First-principles data

trigonal CSi₃ (112̄0) surface in No. 156, slab thickness = 8.4 Å by DFT (PBEsol) → avg. NN distance r_NN 1.992 Å, slab thickness between the outermost nuclei 8.039 Å, smallest interatomic separation 1.819 Å
tetragonal MnFeNi₂ (100) surface in No. 119, slab thickness = 5.3 Å by DFT (r2SCAN) → electron work function 4.40 eV
monoclinic KH₂OBr₃ in No. 7 by DFT (PBEsol) → calculated E_gap 2.40 eV
orthorhombic La₂PtAu (010) surface in No. 38, slab thickness = 3.9 Å by optB88-vdW → N(E) within ~0.2 eV of E_F 1.049 states/eV per atom
ZrN in P63/mmc, (10-10) surface, 11.1 Å film by DFT (PBE) → electron work function 3.96 eV; vs experiment: ZrN (Fm-3m): work function 3.9 eV
zinc blende germanium carbide, substitutional Ga impurity at the Ge site, substitution level 1/16 by r2SCAN+D3(BJ) (remark: doubtful: it includes the strain energy of another functional's geometry) → substitutional energy 1.09 eV
monoclinic Bi₄Se₂S₃Te in No. 8 by DFT-LDA → directional harmonic mean hole mass ⟨1/m_h*⟩⁻¹ 0.281 mₑ
W3Ge2Si4 in C2/m, (100) surface, 16.0 Å film by DFT (PBEsol) → N(E) within ~0.2 eV of E_F 0.525 states/eV per atom
zinc blende indium phosphide (110) surface in No. 216, slab thickness = 12.4 Å by PBE+D3 (remark: doubtful: it includes the strain energy of another functional's geometry) → surface formation energy 0.81 J m-2; vs experiment: surface energy 0.86 J/m² (single crystal, (110) face, indentation bend fracture)
MgZnO2 in R-3m, (11-20) surface, 4.5 Å film by MACE-MPA-0 (machine-learned potential) → surface formation energy 1.79 J m-2
monoclinic Ni₄SiGe₃ in No. 6, neutral Si vacancy defect, supercell size: 32 atoms, reference: pure elements by DFT (r2SCAN) (remark: doubtful: it includes the strain energy of another functional's geometry) → ΔE_f 1.98 eV
Ag in Fm-3m by DFT (PBEsol) → N(E) within ~0.2 eV of E_F 0.263 states/eV per atom, mean Fermi velocity ⟨v_F⟩ 14.21 10⁵ m/s
Ga2BSbAs2 in P3m1, (11-20) surface, 9.7 Å film by DFT-LDA → CBM depth below vacuum 4.45 eV
GaAl4N5 in C2/m, (100) surface, 16.8 Å film by DFT (PBE) → avg. NN distance r_NN 1.966 Å, slab thickness between the outermost nuclei 15.87 Å, smallest interatomic separation 1.823 Å
rhombohedral Ga₂CS (112̄0) surface in No. 160, slab thickness = 8.8 Å by PET-OMAD-S (machine-learned potential) → surface formation energy 1.04 J m-2
C54 titanium disilicide (001) surface, slab thickness = 8.6 Å by DFT-LDA → N(E) within ~0.2 eV of E_F 0.726 states/eV per atom
orthorhombic HfZrGe₂ in No. 59 by DFT (PBE) → N(E) within ~0.2 eV of E_F 0.392 states/eV per atom
monoclinic In₂Sb₂Se₃Te₃ in No. 8 by PBE+D3(BJ) → lattice parameter a 19.00 Å, b lattice parameter 4.176 Å, cell parameter along the c axis 7.199 Å, D_calc 6.397 g/cc, avg. NN distance r_NN 2.829 Å, conventional unit cell angle β 96.69 degrees
Fe4Co in I4/mmm, (001) surface, 21.4 Å film by r2SCAN+rVV10 → N(E) within ~0.2 eV of E_F 0.607 states/eV per atom, DOS spin polarization near E_F -57.70 %, maximum spin magnetic moment on a single atom 3.128 μ_B
orthorhombic SiC (silicon carbide) in No. 40, (100) facet, slab thickness = 5.7 Å by DFT (PBEsol) → N(E) within ~0.2 eV of E_F 0.344 states/eV per atom
monoclinic titanium monoxide (100) surface, slab thickness = 9.7 Å by DFT (r2SCAN) → electron work function 2.62 eV; vs experiment: TiO (phase not stated): work function 4.7 eV (photoemission spectroscopy)
rhombohedral NaInSe₂ in No. 166, substitutional S impurity at the Se site, substitution level 1/14 by HSE06@PBE → calculated widest band gap in the vicinity of the Fermi level 1.887 eV, calculated E_LUMO − E_HOMO 1.887 eV
InGaN2 in P3m1, neutral N vacancy (site 3 of 6), 36-atom cell by DFT (PBEsol) → average outward displacement of the defect's nearest neighbors 0.014 Å, max. displacement of host atoms 0.147 Å
orthorhombic Pb₃GeSn₂ (010) surface in No. 44, slab thickness = 20.9 Å by DFT (PBEsol) → surface formation energy 0.53 J m-2